First-principles data

crystal, space group, functional, net magnetization [μB/atom]
Cs2HgSnSe2S2, C2/c, DFT-r2SCAN, 0.00